crystal & symmetry & system & functional & remark & result \\
\hline
LaMnRuC2 & I-4m2 & - & GGA-PBEsol & - & DOS within ~0.4 eV of EF 0.684 states/eV per atom; spin polarization near the Fermi level -24.76 %; largest local spin magnetic moment μ_spin 1.145 Bohr magnetons \\
Pd5Au7(100) surface & C2/m & slab thickness = 12.8 Å & rev-vdW-DF2 & doubtful: it includes the strain energy of another functional's geometry & surface energy γ 1.6 J m⁻² \\
Ti4MnIr & - & slab cut parallel to the (110) plane, ~8 Å thick, outermost Ir replaced by Co & r²SCAN & - & DOS within ~0.2 eV of EF 0.817 states/eV per atom \\
NiAuSn6 & R-3 & (10-10) surface, 3.7 Å film & TM & - & electron work function 4.4 eV \\